First-principles data

Crystal	Case	Method	Remark	Result
low quartz (silicon dioxide)	C_O-Ge_Si pair, charge 0, spin 1, about C1 symmetry, nucleus: O with 2 Si at 1.61 Å, 3.22 Å from the atom with the most spin	DD-PBE0 on HSE06 geometries	-	isotropic ¹⁷O HFCC -3.27 MHz; ¹⁷O dipolar hyperfine coupling T (A∥ = a_iso + 2T) -0.89 MHz; e²qQ/h for ¹⁷O -5.55 MHz; Voronoi atomic spin population ρ 0.013 electrons
low-density non-crystalline InGaZnO4 (mass density 5.24 g/cm³)	O atom (neighbours Zn at 1.93 Å (which has 4 O), In at 2.01 Å (3 O), In at 2.12 Å (5 O); 2.68 Å from the defect) at an O vacancy (charge +1; the missing O was bonded to 3 In and 1 Zn; nearest metals In at 1.6 Å, In at 2.0 Å, In at 2.8 Å, Zn at 2.8 Å and Zn at 3.3 Å)	HSE06 on r2SCAN geometries	not checked against measurements; a learned potential made the glass; this form is never the stable one in HSE06	¹⁷O isotropic hyperfine coupling constant -39.7 MHz; smallest-magnitude principal component of the oxygen-17 hyperfine interaction -21.9 MHz; principal ¹⁷O HFCC (middle in magnitude) -22.6 MHz; principal ¹⁷O hyperfine coupling constant of largest magnitude -74.7 MHz